Computed values

Calculations on CuZr5Te4 [P-6m2, no. 187] (partner: MgO(001), face: (0 0 1)) with r²SCAN+rVV10 yield a W_adh with MgO(001) (DFT, r²SCAN+rVV10) of 1.34 J/m2.